First-principles data

Task: estimate the r²SCAN result for ZrTa3C4 in R-3m.
Answer: magnetic moment per atom 0.00 Bohr magnetons per atom

Task: estimate the r²SCAN+rVV10 result for O48ReRu11 in P1 (remark: the magnetic order is undecided).
Answer: magnetic moment per atom 0.02 Bohr magnetons per atom

Task: estimate the r²SCAN result for Ca3P4Pd4 in Immm.
Answer: magnetic moment per atom 0.00 Bohr magnetons per atom

Q: What does HSE give for LuO4V in Cmcm?
A: The magnetic moment per atom is 0.00 Bohr magnetons per atom.

Task: estimate the r²SCAN+rVV10 result for In8Se in I4/mmm.
Answer: magnetic moment per atom 0.00 Bohr magnetons per atom

Task: estimate the r²SCAN result for NbSnTi in Cmcm.
Answer: magnetic moment per atom 0.00 Bohr magnetons per atom

Task: estimate the r²SCAN+rVV10 result for C5Ti6 in C2/m.
Answer: magnetic moment per atom 0.00 Bohr magnetons per atom

Q: What does r²SCAN+rVV10 give for ordered Cd0.8Zn0.2Se in R3m?
A: The magnetic moment per atom is 0.00 Bohr magnetons per atom.

Task: estimate the r²SCAN result for Ag3AlSc4 in P4/mmm.
Answer: magnetic moment per atom 0.00 Bohr magnetons per atom

Q: What does GGA-PBEsol give for Hf6N in P-31m?
A: The magnetic moment per atom is 0.00 Bohr magnetons per atom.

Q: What does HSE give for Ca16F7IN8 in P-1?
A: The magnetic moment per atom is 0.00 Bohr magnetons per atom.

Task: estimate the r²SCAN+rVV10 result for AuTeY2 in Cmcm.
Answer: magnetic moment per atom 0.00 Bohr magnetons per atom

Task: estimate the r²SCAN result for CuZn15Hf16O48 in P1 (remark: the magnetic order is undecided).
Answer: magnetic moment per atom 0.01 Bohr magnetons per atom

Q: What does r²SCAN+D4 give for As4GeTe7 in P-3m1?
A: The magnetic moment per atom is 0.00 Bohr magnetons per atom.

Task: estimate the r²SCAN+rVV10 result for CsK2Au3Sb2 in R-3m.
Answer: magnetic moment per atom 0.00 Bohr magnetons per atom

Q: What does GGA-PBEsol give for AlCuLiMg in F-43m?
A: The magnetic moment per atom is 0.00 Bohr magnetons per atom.